Computed values

We ran r²SCAN on BaNiP in No. 64 and found that its magnetization M is 0.00 μ_B/atom.
We ran HSE06 on Ba$_3$In$_2$N$_4$ in No. 15 and found that its calculated E$_g$ is 2.04 eV.
We ran r²SCAN+rVV10 on α-tetraarsenic tetrasulfide(111) and found that its surface energy σ is 0.17 J/m2.
When PdPtIn$_2$ in No. 225 is calculated with r²SCAN, the formation energy per atom is -0.55 eV atom⁻¹.
We ran r²SCAN on BaMg$_2$GaAlN$_4$ in No. 10 and found that its bulk elastic modulus is 132 GPa.
We ran r²SCAN+rVV10 on K$_3$ScTe$_3$ in No. 12 and found that its volumetric mass density is 3.16 g cm⁻³, its E$_{compound}$ − E$_{competing}$ phases is 38 meV atom⁻¹ and its cohesive energy of the solid is 3.40 eV atom⁻¹.
We ran r²SCAN on SrCa$_3$Y$_2$Hf$_8$Cu$_3$Te$_6$ in No. 139 and found that its formation energy per atom is -0.97 eV atom⁻¹.
When Zr2N2Te in P-3m1 is calculated with r²SCAN+rVV10, the average volume per atom is 16.6 Å3/atom.